Simulation summary

Formula	Symmetry	Case	Theory	Remark	Result
ordered Mg0.25Cd0.75Te	#121	Cd-on-Te antisite	r²SCAN+rVV10 with HSE06 band edges	further charges may be stable	unpaired electron count at charge +2 0.00; unpaired electron count at charge 0 0.00; unpaired electron count at charge -1 1
(101)-oriented MgCa3Sr4 surface	#123	Ca-terminated, with Sr and Mg beneath	r2SCAN	-	workfunction 2.79 eV